First-principles data

## rearranged form of fluorinated monoclinic HfO2(-111), with F, then modified (O replaced by 2 F: 1.5 per nm²), recoil ejection of HfF5 from the surface, E_kick = 13.84 eV away from the surface along its normal, on HfF5 as a whole incl. bridging ligands, single run, 2 Hf-O, 1 Hf-F and 5 F-Hf anchoring bonds, Hf 3.77 Å below the topmost atom, 1.31 nm² cell, 0 K, fragment tracked as kicked atoms with attached ligands, dissociated ones removed
r²SCAN molecular dynamics results
remark: may be off, as the trajectory didn't conserve energy well
KE_⊥ of the departing fragment at 166.11 fs: 2.86 eV
KE_⊥ of the departing fragment at 195.79 fs: 2.60 eV
KE_⊥ of the departing fragment at 231.21 fs: 1.90 eV
KE_⊥ of the departing fragment at 278.42 fs: 1.39 eV
KE_⊥ of the departing fragment at 327.51 fs: 1.25 eV